Calculated properties

1. water-induced Si–C bond rupture facilitated by aqueous NH3 in the organosilicate low-k model compound SiF3-CH3, 3 further explicit waters, etchant at 1 mol/L, associative path: PBE0-D3(BJ)/SMD//B3LYP-D4 (remark: this method missed its lab check; the change with temperature is unreliable) log10 of the Eyring rate per bond in s⁻¹ (80 °C, 1 mol/L of etchant) -8.2
2. the aqueous cleavage of the Si-N bond of Si(NHSiH3)2(NH2)-NH2 (a cluster model of silicon nitride) by water, 3 further explicit waters, in pure water, associative path: PBE0-D3(BJ)/SMD//B3LYP-D4 (remark: this method missed its lab check; the change with temperature is unreliable; ωB97M-V's Si-N barriers are far below those from measured etch rates) log10 of the Eyring rate per bond in s⁻¹ (80 °C, in pure water) 0.4, log10 of the Eyring rate per bond in s⁻¹ (160 °C, in pure water) 1.1
3. oxidative attack of aqueous HO2⁻ on the Si–Ge bond of the SiF3–GeH3 cluster model of SiGe, 3 further explicit waters, etchant at 1 mol/L, multistep oxidation: ωB97M-V/C-PCM//B3LYP-D4 (remark: this method missed its lab check; the change with temperature is unreliable; ωB97M-V's barriers for Ge and SiGe are far above those from measured etch rates) log10 of the Eyring rate per bond in s⁻¹ (80 °C, 1 mol/L of etchant) 6.5
4. OH⁻-mediated W–O bond scission in the WO3 model cluster WO2(OH)-OWO2OH in water, no further explicit waters, etchant at 1 mol/L, hydrolysis: ωB97M-V/C-PCM//B3LYP-D4 (remark: this method missed its lab check; the change with temperature is unreliable; the metal has fewer neighbors than in many solids, so may react far more easily than its film; the metal may hold too few waters; with so few waters the separated reactants lie too high, so the etchant seems too reactive; ωB97M-V's barriers on metals are below measured ones; forms with a further bridge, which can be much lower, were left out) log10 of the Eyring rate per bond in s⁻¹ (80 °C, 1 mol/L of etchant) 9.3
5. splitting of Si(OH)2F–CH3 (a cluster mimicking low-k organosilica) at the Si–C bond by F⁻ in water, 3 further explicit waters, etchant at 1 mol/L, associative path: PBE0-D3(BJ)/SMD//B3LYP-D4 (remark: this method missed its lab check; the change with temperature is unreliable) log10 of the Eyring rate per bond in s⁻¹ (80 °C, 1 mol/L of etchant) -14.0
6. splitting of WO2(OH)-OWO2OH (WO3 model cluster) at the W–O bond by H2O2 (its O–O bond remaining unbroken) under aqueous conditions, 3 further explicit waters, etchant at 1 mol/L, a path on which the metal first binds the new group: LC-ωPBE-D3(BJ)/SMD//B3LYP-D4 (remark: this method missed its lab check; the change with temperature is unreliable; a lower path may exist; the metal has fewer neighbors than in many solids, so may react far more easily than its film; the metal may hold too few waters; ωB97M-V's barriers on metals are below measured ones; forms with a further bridge, which can be much lower, were left out) log10 of the Eyring rate per bond in s⁻¹ (80 °C, 1 mol/L of etchant) 3.3
7. aqueous cleavage of the Si-O bond of Si(OH)2-O in the ring Si(OH)2O(Si(OH)2O) (a cluster model of strained SiO2) by HF, 3 further explicit waters, etchant at 1 mol/L, associative path: DLPNO-CCSD(T)/CBS//B3LYP-D4 plus ωB97M-V/SMD solvation (remark: this method missed its lab check; the change with temperature is unreliable) log10 of the Eyring rate per bond in s⁻¹ (80 °C, 1 mol/L of etchant) 6.4
8. aqueous cleavage of the Si-O bond of Si(C2H5)(OH)2-OSiH3 (a cluster model of a low-k film or a silane's monolayer) by HF, 3 further explicit waters, etchant at 1 mol/L, associative path: LC-ωPBE-D3(BJ)/SMD//B3LYP-D4 (remark: this method missed its lab check; the change with temperature is unreliable) log10 of the Eyring rate per bond in s⁻¹ (80 °C, 1 mol/L of etchant) 0.4
9. Si–O bond cleavage in the silicon oxynitride cluster model Si(NH2)3-OSiH3 by F⁻ in aqueous solution, 3 further explicit waters, etchant at 1 mol/L, associative path: LC-ωPBE-D3(BJ)/SMD//B3LYP-D4 (remark: this method missed its lab check; the change with temperature is unreliable) log10 of the Eyring rate per bond in s⁻¹ (80 °C, 1 mol/L of etchant) -0.2
10. aqueous cleavage of the Si-N bond of Si(NH2)3-NH2 (a cluster model of silicon nitride) by water (helped by NH4⁺), 3 further explicit waters, etchant at 1 mol/L, associative path: LC-ωPBE-D3(BJ)/SMD//B3LYP-D4 (remark: this method missed its lab check; the change with temperature is unreliable; ωB97M-V's Si-N barriers are far below those from measured etch rates) log10 of the Eyring rate per bond in s⁻¹ (80 °C, 1 mol/L of etchant) 5.2
11. reaction of H3PO4 with Si(OSiH3)3–OH (model compound for SiO2) that cleaves the Si–O linkage in aqueous solution, 3 further explicit waters, etchant at 1 mol/L, associative path: PBE0-D3(BJ)/SMD//B3LYP-D4 (remark: this method missed its lab check; the change with temperature is unreliable) log10 of the Eyring rate per bond in s⁻¹ (80 °C, 1 mol/L of etchant) 1.4, log10 of the Eyring rate per bond in s⁻¹ (160 °C, 1 mol/L of etchant) 1.3
12. the aqueous oxidation of the Si-Si bond of SiH2(OH)-Si(SiH3)2GeH3 (a cluster model of SiGe) by HO2⁻, 3 further explicit waters, etchant at 1 mol/L, multistep oxidation: r²SCAN-D4/SMD//B3LYP-D4 (remark: this method missed its lab check; the change with temperature is unreliable) log10 of the Eyring rate per bond in s⁻¹ (80 °C, 1 mol/L of etchant) 8.4